## interstitial O in amorphous InGaZnO4, at a site where it rests at charge 0 as a peroxide ion, with O bonded to Ga at 1.91 Å, In at 2.13 Å, and O bonded to In at 2.19 Å, In at 2.33 Å
HSE06 (relaxed in HSE06) results
remark: a learned potential made the glass; not checked against measurements, and a related check on crystals missed; one site in one model; includes a lasting rearrangement of the glass
effective correlation energy U: -0.65 eV

## carbon interstitial (C_i) in the vicinity of the SiO<sub>2</sub>–4H-SiC(11-20) interface, in a-SiO<sub>2</sub>, 0.9 Å from interface 1, bonded to 1 C + 2 Si for q = +2 and 1 C + 2 Si for q = -2
TASK results
remark: one site in one model; includes a wider rearrangement of the stack; the defect moves or rebonds away from this site; the same calculation in HSE06 missed its lab check
effective correlation energy U (charge 0): 1.71 eV